{"formula": "Ba1 La2 O6 Sn1", "sg": "#146", "xc": "PBEsol", "remark": "without LO-TO splitting", "highest optical phonon frequency at Γ [cm^-1]": 555}